{"compound": "O-covered TiN(111) (1 ML O in the sites the next N layer would occupy), 1/3 of the O carrying H", "system": "reaction Ru(C6H6)(chd) → Ru(C6H6)* + chd (Ru(C6H6)(chd) = (benzene)(1,3-cyclohexadiene)ruthenium), 0.93 nm² of surface per supercell", "method": "r2SCAN+rVV10", "remark": "crowded by its periodic images; its electronic state is in doubt", "d_TS(Ru–O) of the bond formed in the reaction [Å]": 2.25, "smallest of the 4 scissile ruthenium–carbon bond distances at the transition state [Å]": 2.64, "longest ruthenium–carbon distance in the transition state among the 4 such bonds broken in the reaction [Å]": 4.43, "lower bound on the imaginary frequency of the transition state [1/cm]": 50}
{"compound": "monoclinic ZrO2(-111), hydroxylated (4.5 bridging OH per nm²)", "system": "reaction Ru(acac)2(CO)2 → Ru(acac)2(CO)* + CO (Ru(acac)2(CO)2 = bis(acetylacetonato)dicarbonylruthenium), 1.33 nm² of surface per supercell", "method": "r2SCAN+rVV10", "d_TS(Ru–O) of the bond formed in the reaction [Å]": 2.94, "d_TS(Ru–C) of the bond cleaved in the reaction [Å]": 2.82, "lower bound on the imaginary frequency of the transition state [1/cm]": 85}
{"compound": "clean Ta(110)", "system": "reaction RuO4 → Ru* + O* + O* + O* + O* (in which further bonds part too), 1.23 nm² of surface per supercell", "method": "r2SCAN+rVV10", "remark": "a structure isn't fully relaxed; other bonds change too", "d_TS(Ru–O) of the bond cleaved in the reaction [Å]": 2.38, "lower bound on the imaginary frequency of the transition state [1/cm]": 215, "zero-point energy difference between the transition state and the separated reactants [eV]": -0.09}